Relaxed structures from a DFT study of Ga on P's site at the P core of the 30° Shockley partial in InP (F-43m)

They can include metastable forms and reference structures, such as a clean host or a free molecule. Learned potentials proposed many of the starting structures, and made any amorphous part.

The defect in the dipole's cell (GaIn288P287, charge -2), relaxed in r2SCAN:
576
Lattice="22.3452 -20.4671 0.9988 21.172 20.4671 -0.9253 0 0 16.707" pbc="T T T"
P 13.006 9.795 -0.409
In 27.551 7.219 -0.258
P 27.516 9.77 -0.258
In 15.435 10.633 -0.278
In 29.911 10.65 -0.344
P 15.467 13.195 -0.251
P 17.901 6.392 -0.231
P 25.145 6.372 -0.198
In 20.316 7.229 -0.196
P 20.288 9.785 -0.209
In 22.701 10.632 -0.204
P 22.702 13.187 -0.164
In 17.893 14.044 -0.173
In 25.111 14.046 -0.195
In 25.218 3.818 -0.138
P 17.965 16.601 -0.079
P 25.145 16.595 -0.113
In 20.392 17.469 -0.056
In 15.849 0.432 0.008
In 22.94 0.414 0.021
P 13.529 -0.447 0.119
In 27.995 -2.98 0.233
In 13.491 -2.998 0.288
P 30.528 -7.228 0.39
P 32.975 -3.741 0.367
In 11.188 -6.551 0.46
In 32.949 -6.322 0.482
P 11.202 -4.066 0.501
P 8.743 -7.287 0.623
In 6.375 -2.973 0.765
In 35.416 -2.929 0.848
P 6.402 -0.426 0.89
In 4.08 0.445 0.969
P 42.954 -0.439 1.1
In 40.565 0.424 1.167
P 35.616 -0.397 1.278
P 4.409 2.993 1.25
In 6.871 3.813 1.336
P 6.923 6.387 1.425
In 35.927 3.883 1.517
Ga 9.971 -0.605 1.649
P 35.972 6.432 1.556
In 9.363 7.2 1.617
P 11.934 2.963 1.722
P 33.521 3.124 1.687
In 31.148 7.288 1.701
P 31.132 9.828 1.728
In 11.795 10.673 1.662
In 14.31 3.857 1.838
P 14.265 6.419 1.76
P 28.764 6.383 1.825
In 16.682 7.248 1.848
P 16.664 9.804 1.821
In 26.304 10.613 1.837
P 19.185 2.976 1.95
In 28.827 3.825 1.886
P 21.523 6.373 1.901
In 23.933 7.216 1.891
P 23.896 9.768 1.882
In 19.083 10.643 1.879
P 19.098 13.199 1.919
P 26.287 13.156 1.876
In 21.514 14.052 1.935
P 31.263 -0.455 1.976
P 26.429 2.968 1.955
In 21.593 3.818 1.966
P 21.571 16.608 2.029
In 23.99 17.475 1.998
P 24.178 -0.442 2.106
In 19.342 0.424 2.128
In 26.576 0.415 2.069
P 16.951 -0.422 2.172
In 12.205 0.398 2.164
P 19.528 -17.483 2.298
In 21.939 -16.621 2.252
P 22.008 -14.061 2.337
In 24.427 -13.213 2.345
In 21.99 -6.391 2.338
P 21.926 -3.836 2.26
In 17.077 -2.974 2.294
In 24.338 -2.993 2.268
In 33.507 0.659 2.331
In 17.201 -13.191 2.397
P 24.446 -10.651 2.373
P 17.201 -10.638 2.423
In 19.608 -9.791 2.375
In 26.868 -9.807 2.418
P 19.581 -7.236 2.355
P 26.855 -7.246 2.384
In 14.737 -6.385 2.442
P 14.688 -3.835 2.396
P 29.232 -3.838 2.355
In 31.652 -2.952 2.392
In 29.278 -6.396 2.459
In 9.934 -3.011 2.512
P 31.728 -10.684 2.56
In 12.376 -9.816 2.562
P 12.353 -7.277 2.596
P 34.163 -7.216 2.598
In 7.515 -6.452 2.72
In 36.598 -6.399 2.826
P 7.545 -3.938 2.794
P 36.658 -3.84 2.918
In 7.948 0.42 2.869
In 39.107 -3.01 3.016
P 2.974 -0.431 3.093
P 39.366 -0.46 3.236
In 0.592 0.432 3.158
In 36.978 0.371 3.348
P 8.089 2.98 3.443
P 37.098 2.955 3.569
In 10.559 3.719 3.714
P 10.586 6.319 3.73
In 34.777 7.266 3.661
In 32.381 3.985 3.804
P 32.346 6.511 3.793
In 12.998 7.216 3.827
P 13.008 9.795 3.771
In 29.928 10.655 3.832
P 17.894 6.38 3.949
In 27.558 7.235 3.916
P 27.525 9.786 3.917
In 15.432 10.64 3.9
P 15.457 13.204 3.928
P 15.536 2.976 3.963
P 30.036 2.965 3.962
In 17.951 3.819 4.024
In 25.218 3.821 4.035
P 25.153 6.377 3.977
In 20.309 7.225 3.985
P 20.289 9.783 3.969
In 22.703 10.636 3.974
P 22.715 13.194 4.014
In 17.883 14.044 4.009
In 25.128 14.058 3.975
In 30.123 0.387 4.104
P 22.817 2.97 4.061
P 17.945 16.601 4.112
P 25.187 16.615 4.066
In 20.369 17.466 4.125
P 27.733 -0.452 4.195
P 20.587 -0.436 4.203
In 15.69 0.425 4.245
In 22.976 0.418 4.185
P 23.13 -17.474 4.338
In 25.559 -16.619 4.342
In 20.712 -2.989 4.342
In 18.318 -16.629 4.395
P 25.632 -14.055 4.437
In 20.8 -13.21 4.43
P 23.207 -7.243 4.434
In 18.37 -6.391 4.445
P 18.313 -3.839 4.371
P 25.563 -3.846 4.376
In 27.982 -2.995 4.417
P 13.29 -0.425 4.38
P 18.39 -14.066 4.471
In 28.061 -13.209 4.502
P 20.813 -10.649 4.461
P 28.091 -10.642 4.518
In 15.999 -9.794 4.522
In 23.228 -9.801 4.457
P 15.97 -7.245 4.51
In 25.626 -6.402 4.461
P 32.989 -3.729 4.541
In 13.455 -2.975 4.474
P 13.604 -10.663 4.617
In 30.52 -9.796 4.628
P 30.533 -7.22 4.567
In 11.123 -6.372 4.672
In 32.953 -6.313 4.657
P 11.06 -3.816 4.687
P 8.735 -7.27 4.796
In 6.438 -2.987 4.89
In 35.457 -2.972 5.018
P 6.685 -0.42 4.999
In 4.278 0.432 5.148
In 33.593 0.652 5.128
P 42.879 -0.44 5.289
In 40.492 0.427 5.369
P 4.436 2.994 5.426
P 35.837 -0.474 5.481
In 6.872 3.866 5.49
P 6.921 6.424 5.612
In 35.954 3.891 5.675
P 35.981 6.437 5.737
In 9.366 7.212 5.784
In 11.795 10.677 5.838
P 11.83 2.883 5.909
P 33.566 3.101 5.861
P 14.227 6.357 5.939
In 31.142 7.295 5.901
P 31.131 9.833 5.913
In 14.259 3.784 6.018
In 28.816 3.83 6.028
P 28.759 6.387 5.999
In 16.652 7.212 6.021
P 16.648 9.776 5.995
In 26.316 10.627 6.013
P 19.197 2.976 6.124
P 26.42 2.969 6.128
In 21.604 3.823 6.142
P 21.531 6.378 6.077
In 23.941 7.224 6.065
P 23.907 9.778 6.058
In 19.07 10.625 6.054
P 19.094 13.184 6.091
P 26.303 13.178 6.056
In 21.51 14.045 6.106
P 31.47 -0.383 6.179
P 21.569 16.603 6.196
In 23.983 17.48 6.157
P 17.002 -0.439 6.291
P 24.152 -0.446 6.298
In 19.382 0.424 6.275
In 26.54 0.415 6.269
In 21.924 -16.618 6.43
P 21.925 -3.839 6.444
In 24.335 -2.995 6.45
P 19.511 -17.481 6.475
P 22.002 -14.058 6.513
In 24.42 -13.202 6.521
P 24.447 -10.641 6.549
P 19.581 -7.237 6.537
In 21.991 -6.394 6.519
P 14.713 -3.862 6.527
P 29.258 -3.815 6.528
In 17.099 -2.99 6.453
In 12.121 0.392 6.537
In 17.209 -13.189 6.572
P 17.204 -10.636 6.606
In 19.611 -9.792 6.554
In 26.87 -9.796 6.598
P 26.865 -7.234 6.561
In 14.757 -6.411 6.603
In 29.29 -6.378 6.635
In 31.681 -2.907 6.567
P 31.729 -10.676 6.738
In 12.382 -9.837 6.704
P 12.369 -7.299 6.699
P 34.161 -7.214 6.776
In 7.535 -6.44 6.898
In 9.943 -3.115 6.895
In 36.595 -6.401 7.016
P 7.53 -3.897 6.992
P 36.645 -3.844 7.126
In 39.086 -2.995 7.206
P 2.981 -0.424 7.198
In 7.668 0.433 7.21
In 0.597 0.437 7.285
P 39.306 -0.443 7.458
In 36.917 0.45 7.602
P 8.081 2.961 7.59
P 9.933 -0.634 7.724
P 37.1 3.003 7.759
In 34.767 7.271 7.839
In 10.556 3.73 7.931
P 10.572 6.319 7.904
P 13.004 9.787 7.945
In 32.366 3.901 7.952
P 32.356 6.452 7.961
In 12.992 7.209 8.005
In 29.914 10.649 8.011
P 15.552 2.972 8.133
P 30 2.999 8.127
P 17.894 6.386 8.122
In 27.553 7.222 8.096
P 20.286 9.782 8.145
P 27.518 9.776 8.095
In 15.432 10.627 8.076
In 22.701 10.631 8.15
P 15.465 13.19 8.104
In 30.179 0.452 8.208
P 22.817 2.969 8.242
In 17.962 3.83 8.191
In 25.221 3.821 8.216
P 25.147 6.375 8.156
In 20.312 7.226 8.159
P 22.703 13.186 8.191
In 17.889 14.04 8.182
In 25.112 14.041 8.154
P 25.133 16.594 8.239
P 27.787 -0.435 8.34
P 17.96 16.597 8.277
In 20.385 17.468 8.299
P 20.555 -0.433 8.397
In 15.858 0.434 8.379
In 22.951 0.415 8.378
P 23.13 -17.472 8.508
In 25.557 -16.614 8.507
In 20.704 -2.986 8.522
P 13.523 -0.485 8.488
In 18.33 -16.619 8.581
P 25.628 -14.052 8.609
In 20.802 -13.206 8.61
P 20.82 -10.647 8.638
In 23.233 -9.798 8.637
P 23.215 -7.24 8.611
In 18.365 -6.391 8.626
In 25.633 -6.394 8.638
P 18.301 -3.836 8.556
P 25.577 -3.837 8.551
In 13.552 -3.04 8.639
In 27.996 -2.98 8.587
P 18.394 -14.059 8.651
In 28.054 -13.203 8.69
P 28.086 -10.638 8.703
In 15.988 -9.797 8.702
P 15.961 -7.244 8.695
P 30.527 -7.223 8.745
P 32.974 -3.74 8.721
P 13.584 -10.646 8.798
In 30.517 -9.798 8.806
In 11.184 -6.569 8.829
In 32.948 -6.32 8.836
P 11.229 -4.056 8.843
P 8.74 -7.28 8.971
In 6.357 -3.004 9.09
In 35.415 -2.928 9.201
P 6.394 -0.441 9.226
In 4.06 0.464 9.347
P 42.943 -0.44 9.456
In 40.556 0.425 9.522
P 35.614 -0.397 9.63
P 4.406 3.003 9.606
In 6.867 3.822 9.675
P 6.92 6.387 9.784
In 35.928 3.878 9.87
P 35.975 6.426 9.909
P 9.973 -0.644 9.973
P 33.521 3.123 10.041
In 9.36 7.2 9.97
In 11.793 10.669 10.015
P 11.887 2.917 10.069
P 14.242 6.378 10.113
In 31.15 7.289 10.054
P 31.134 9.831 10.083
In 14.297 3.815 10.193
In 28.829 3.828 10.24
P 28.766 6.386 10.179
In 16.665 7.222 10.201
In 23.938 7.226 10.244
P 16.653 9.783 10.175
P 23.907 9.781 10.235
In 19.073 10.631 10.232
In 26.317 10.632 10.192
P 26.31 13.185 10.229
P 31.261 -0.455 10.33
P 19.186 2.976 10.301
P 26.431 2.97 10.308
In 21.596 3.822 10.318
P 21.527 6.378 10.254
P 19.093 13.189 10.272
In 21.509 14.045 10.289
In 26.583 0.417 10.423
P 21.565 16.602 10.382
In 23.981 17.469 10.356
P 16.957 -0.429 10.528
P 24.187 -0.441 10.462
In 12.245 0.4 10.488
In 19.351 0.425 10.482
In 21.933 -16.619 10.609
P 21.932 -3.838 10.616
In 17.102 -2.983 10.647
In 24.342 -2.992 10.623
P 19.524 -17.482 10.654
P 22.003 -14.059 10.693
In 24.42 -13.21 10.702
P 24.442 -10.648 10.73
In 19.612 -9.794 10.729
P 19.587 -7.24 10.71
P 26.853 -7.241 10.742
In 21.996 -6.393 10.693
P 29.231 -3.837 10.709
In 31.651 -2.952 10.746
In 33.505 0.658 10.685
In 17.203 -13.194 10.75
P 17.205 -10.641 10.779
In 26.862 -9.8 10.781
In 14.756 -6.406 10.795
In 29.276 -6.395 10.814
P 14.715 -3.853 10.755
In 9.972 -3.11 10.829
P 31.725 -10.686 10.914
In 12.382 -9.827 10.913
P 12.365 -7.284 10.95
P 34.161 -7.22 10.951
In 7.543 -6.428 11.073
P 7.561 -3.881 11.134
In 36.596 -6.402 11.179
In 7.819 0.417 11.165
P 36.655 -3.842 11.272
In 39.103 -3.011 11.371
P 2.954 -0.438 11.447
In 0.574 0.435 11.512
P 39.359 -0.462 11.589
In 36.972 0.371 11.702
P 8.139 2.923 11.748
P 37.096 2.954 11.925
In 34.779 7.259 12.013
In 10.602 3.717 12.111
P 10.583 6.309 12.079
P 32.347 6.511 12.146
P 13.005 9.785 12.123
In 32.381 3.985 12.157
In 12.999 7.207 12.186
In 29.93 10.665 12.185
P 15.53 2.97 12.319
P 30.037 2.966 12.315
P 17.889 6.374 12.302
P 25.155 6.381 12.329
In 20.307 7.222 12.337
In 27.559 7.24 12.268
P 20.289 9.781 12.321
P 27.528 9.793 12.271
In 15.429 10.634 12.253
In 22.703 10.635 12.328
P 15.454 13.199 12.28
In 25.132 14.055 12.335
P 22.819 2.972 12.413
In 17.951 3.814 12.376
In 25.22 3.825 12.388
P 22.718 13.193 12.366
In 17.88 14.04 12.362
P 25.191 16.612 12.414
In 22.982 0.42 12.537
In 30.124 0.387 12.459
P 17.942 16.597 12.465
In 20.366 17.463 12.48
P 27.735 -0.451 12.55
P 20.595 -0.437 12.552
In 15.666 0.419 12.578
P 23.129 -17.473 12.694
In 25.557 -16.617 12.704
P 18.319 -3.841 12.732
P 25.563 -3.843 12.733
In 20.717 -2.989 12.698
P 13.243 -0.438 12.699
In 18.314 -16.629 12.751
P 18.388 -14.066 12.828
P 25.628 -14.055 12.792
In 20.796 -13.208 12.787
P 20.811 -10.648 12.818
In 23.226 -9.8 12.814
P 23.207 -7.242 12.791
In 18.376 -6.393 12.799
In 25.624 -6.398 12.819
In 13.474 -2.991 12.823
In 27.982 -2.994 12.773
In 28.058 -13.217 12.867
P 28.09 -10.649 12.875
In 16.003 -9.797 12.877
P 15.977 -7.248 12.871
P 30.531 -7.223 12.92
P 32.987 -3.73 12.894
P 13.609 -10.67 12.966
In 30.518 -9.799 12.984
In 11.127 -6.37 13.012
In 32.951 -6.315 13.01
P 11.068 -3.797 13.025
P 8.737 -7.256 13.153
In 6.441 -2.993 13.275
P 6.695 -0.434 13.338
In 35.455 -2.972 13.372
In 4.272 0.424 13.484
In 33.593 0.652 13.482
P 42.864 -0.443 13.639
In 40.482 0.428 13.721
P 35.836 -0.474 13.837
P 4.446 2.981 13.774
In 6.9 3.796 13.851
P 6.935 6.371 13.947
In 35.953 3.892 14.03
P 35.98 6.438 14.093
In 9.367 7.199 14.145
P 33.565 3.101 14.215
In 11.793 10.673 14.19
P 11.854 2.893 14.274
P 14.234 6.364 14.296
In 31.141 7.297 14.252
P 16.651 9.78 14.348
P 31.131 9.835 14.264
In 14.273 3.792 14.387
In 28.815 3.831 14.381
P 21.532 6.378 14.429
P 28.759 6.388 14.351
In 16.656 7.217 14.378
In 23.942 7.224 14.418
P 23.907 9.778 14.411
In 19.072 10.627 14.407
In 26.315 10.628 14.37
P 19.095 13.185 14.443
P 26.305 13.177 14.414
P 31.47 -0.384 14.534
P 19.197 2.978 14.476
P 26.419 2.97 14.481
In 21.604 3.823 14.493
In 21.511 14.045 14.46
P 21.575 16.602 14.546
In 23.992 17.477 14.517
P 16.992 -0.434 14.617
In 19.374 0.426 14.612
In 26.539 0.416 14.624
P 24.151 -0.444 14.653
P 19.509 -17.481 14.829
In 21.922 -16.617 14.786
P 21.923 -3.838 14.802
In 17.087 -2.985 14.804
In 24.334 -2.993 14.806
P 22 -14.057 14.868
In 17.207 -13.187 14.929
In 24.418 -13.203 14.879
P 24.446 -10.642 14.904
In 19.609 -9.789 14.911
P 19.579 -7.235 14.896
P 26.865 -7.236 14.916
In 21.989 -6.392 14.875
P 14.7 -3.848 14.895
P 29.258 -3.816 14.882
In 31.681 -2.908 14.922
In 12.073 0.379 14.874
P 17.202 -10.635 14.965
In 12.382 -9.837 15.046
In 26.869 -9.798 14.954
P 12.369 -7.302 15.034
In 14.751 -6.399 14.954
In 29.289 -6.38 14.989
P 31.728 -10.687 15.088
P 34.159 -7.218 15.127
In 7.536 -6.433 15.269
In 9.943 -3.079 15.254
In 36.594 -6.403 15.369
P 7.536 -3.897 15.361
P 36.645 -3.846 15.479
P 2.973 -0.428 15.529
In 39.086 -2.995 15.559
In 0.594 0.436 15.625
In 7.705 0.41 15.572
P 39.305 -0.443 15.814
P 9.956 -0.627 15.921
In 36.917 0.45 15.957
P 8.104 2.949 15.961
P 37.099 3.005 16.114
In 34.764 7.279 16.192
In 10.584 3.725 16.315
In 32.365 3.903 16.305
P 10.578 6.321 16.259
P 32.354 6.454 16.313
In 12.995 7.218 16.363
P 15.563 2.98 16.493
P 29.999 2.999 16.48
In 17.965 3.836 16.546
In 30.178 0.452 16.562
P 22.814 2.968 16.595
P 20.541 -0.431 16.743
P 27.785 -0.435 16.695
P 23.135 -17.474 16.857
In 18.329 -16.619 16.936
In 25.567 -16.622 16.865
P 18.288 -3.828 16.911
P 25.576 -3.837 16.905
In 20.692 -2.983 16.875
P 18.394 -14.059 17.006
P 25.634 -14.059 16.956
In 20.802 -13.205 16.966
In 28.067 -13.226 17.03
P 28.091 -10.655 17.046
P 20.818 -10.646 16.994
In 23.232 -9.798 16.991
P 23.214 -7.24 16.965
In 18.353 -6.383 16.98
In 25.632 -6.394 16.991
P 13.577 -10.637 17.15
In 15.981 -9.787 17.056
P 15.949 -7.233 17.051
In 30.519 -9.804 17.158
